Simulation summary

crystal  symmetry  functional  result
LaTeCl  P4/nmm  rev-vdW-DF2  formation energy from the elements -2.12 eV atom⁻¹
Nb₂Ni₃Ge  #194  GGA-PBEsol  V/N 13.0 Å³/atom
Sr₃LaSbTe₃  #123  r²SCAN+rVV10  calculated Kane energy EP of the lowest direct interband transition 1.77 eV
AcMgBiAs  #139  r²SCAN+rVV10  D_calc 7.88 g/cm^3; E_hull (compound itself excluded from the hull) 168 meV atom⁻¹; cohesive energy Ec 3.70 eV atom⁻¹; N(EF) 0.37 per eV per atom
YAlSn  Cmcm  r²SCAN  D_calc 5.50 g/cm^3; E_hull (compound itself excluded from the hull) 53 meV atom⁻¹; cohesive energy Ec 4.22 eV atom⁻¹; N(EF) 0.33 per eV per atom
Sc₃Be₂Si₂As  #166  r²SCAN+rVV10  net spin moment 0.00 μB/atom
scandium tantalate  #119  r²SCAN  formation energy from the elements -3.45 eV atom⁻¹
KBaP  #216  r²SCAN+rVV10  D_calc 3.14 g/cm^3; E_hull (compound itself excluded from the hull) 13 meV atom⁻¹; cohesive energy Ec 3.11 eV atom⁻¹
AgHg2Te2I  Imm2  HSE06 with spin-orbit coupling  fraction of the CBM spin texture along a single axis (HSE06) 56 %; HSE06 spin splitting at the conduction band minimum 12 meV; Eg (HSE06+SOC) 0.74 eV; fraction of the valence-band-edge spin texture along a single axis (HSE06) 95 %; spin splitting at the top of the valence band with the HSE06 hybrid functional 4 meV; linear-in-k spin-splitting parameter of the conduction band edge from HSE06 0.69 eV Å
CaLu₂Co₂  #166  r²SCAN  largest atom-resolved magnetic moment 1.53 μ_B; saturation magnetization 0.00 T; absolute value of the spin polarization at EF 0.0 %; energy advantage of parallel spin alignment over the best alternative arrangement -26.7 meV per magnetic atom
RbBrCl₂  #62  r²SCAN+rVV10  dn_avg/dP 50.84 10⁻³ per GPa; highest photoelastic stress coefficient 79.56 per TPa; max. AOFM for longitudinal acoustic waves 118.2 10⁻¹⁵ s³/kg; largest Brillouin scattering figure of merit n⁷p²/ρv 1662 10⁻⁹ m² s/kg
VBe₄C₃  #166  the learned potential PET-OMATPES, at its own relaxed structure and not DFT's  MLIP-relaxed volume 7.32 Å³/atom; formation energy E_f from a purely MLIP-based relaxation -0.311 eV atom⁻¹; energy above hull after MLIP-only relaxation 63 meV atom⁻¹